compound & symmetry & system & theory & remark & result \\
\hline
Si40C44H60 model of a-SiC:H at 42 at% H & - & reaction Si-CH3 + HF → Si-F + CH4 of one molecule with one Si-CH3 bond, at one 1.89 Å bond picked for a low product, with the attacked Si bonded to 4 C, and the leaving C to 3 H and 1 Si at angles of 104°, 109° and 122° to the bond, at the transition state & r2SCAN+rVV10 & the glass is a bond-switching model & atoms-in-molecules (AIM) charge on the Si undergoing attack 2.72 e; Bader charge on the leaving C atom -0.47 e; Bader charge on the F atom of the molecule -0.78 e; atoms-in-molecules (AIM) net charge of the transferred hydrogen 0.37 e \\
an O vacancy near the interface of HfO2 on GaN(0001) & - & 2.5 Å into the amorphous HfO2 from interface 1, the Ga face, (0001), of GaN against HfO2, at a site bonded to 3 Hf & TASK & one site in one model; the defect moves or rebonds away from this site; a lower structure may be missing; the same calculation in HSE06 missed its lab check & +2/0 CTL relative to the GaN VBM 3.07 eV \\
O interstitial in an amorphous In-Ga mixed oxide (In:Ga = 1:5 by moles of metal) & - & site relaxing to a peroxide at q = 0, d(O–Ga) = 1.93, 2.01 Å on the first O and 1.94, 2.18 Å on the second, E_F = E_CBM, μ_O = ½E(O2) & HSE06 & a learned potential made the glass; not checked against measurements, and a related check on crystals missed; a single hole may be bound too weakly; one site in one model & defect formation energy, q = -1 0.13 eV \\
InF3(01-12) slab & - & reaction In* + 3 F* + 2 Sn(acac)2(g) → In vacancy + InF(acac)2(g) + 2 SnF(acac)(g) at a top In atom (originally bonded to 6 F), A = 1.17 nm² per surface cell & ωB97M-V//r2SCAN+rVV10 & r2SCAN+rVV10 missed its lab check on which materials etch & overall ΔE per removed atom 3.17 eV \\
the reaction Ir(MeCp)(chd)* + O* → Ir(cyclo[CH2CHCHCHCHCH])(MeCp)* + OH* on Ir(111) precovered with 7.4 O per nm² & - & 1.61 nm² cell, chd: 1,3-cyclohexadiene & RPBE//rev-vdW-DF2 & an adsorbed state may be short-lived; the barrier may be too high, as the path starts above the reactants' lowest state & activation energy E_a (reference: reactants adsorbed separately) 0.30 eV \\
InP & F-43m & [210] tensile deformation with full transverse and shear relaxation & r2SCAN & - & strain perpendicular to both the pulling direction and [001] at 15% axial extension -0.6 %; strain perpendicular to both the pulling direction and [001] at 17.5% axial extension -0.3 %; strain perpendicular to both the pulling direction and [001] at 20% axial extension 0.1 %; strain perpendicular to both the pulling direction and [001] at 22.5% axial extension 0.5 %; strain perpendicular to both the pulling direction and [001] at 25% axial extension 0.9 %; strain perpendicular to both the pulling direction and [001] at 26.2% axial extension 1.0 % \\
the Σ55 (756)[11-2] symmetric tilt grain boundary in bcc Nb & - & - & PBEsol + Landauer transport & the same calculation in r2SCAN missed its lab check & resistance–area product (RA) 0.484 fΩ m²; 1 − T̄ (T̄ = mean electron transmission probability) 47.8 %; Landauer conductance per unit area 0.9880 ×10¹⁵ S/m² \\
2H-WSe2 & P63/mmc & Mg in an interstitial position (Mg_i) & DD-RSH-CAM & a further charge may be stable; a lower state may be missing; this method missed its lab check & highest stable charge q 2 e; lowest stable charge state 0.00 e \\
wurtzite GaN with Y on 33.3% of the cation sites & - & (0001) film at -2% biaxial strain, one quasi-random Ga32Y16N48 cell & PBEsol & not checked against measurements & c-axis longitudinal speed of sound under open-circuit conditions 6.53 km/s \\
product complex of the gas-phase protolysis Ru(C2H5)Cp(CO)2 + CH3OH → Ru(C2H5)(CH3O)(CO)2 + CpH & - & in the singlet electronic state & PW6B95-D3(BJ)//ωB97X-D3(BJ) & not checked against measurements & H_rel (298 K, separated reactants as zero) 109.2 kJ mol⁻¹ \\
NaCl-type Al0.67Sc0.33N with Hf on 6.25% of cation sites, compensated by 2.08% cation-site vacancies & - & zero pressure, one Al28Sc16Hf3N48 SQS & r2SCAN+rVV10 & the same calculation in HSE06 missed its lab check & theoretical energy band gap (counting any defect levels) 1.28 eV \\
the Σ7 (111) twist grain boundary in fluorite NiSi2 & - & - & RPBE & not checked against measurements & work of separation (W_sep) 1.07 J/m2 \\